First-principles data

Formula & Space group & Theory & Atomic volume [Å³ per atom] \\
\hline
Ge4P3 & R-3m & r2SCAN+rVV10 & 18 \\
Ca₂O₃Sr & P3̄m1 & r²SCAN & 15 \\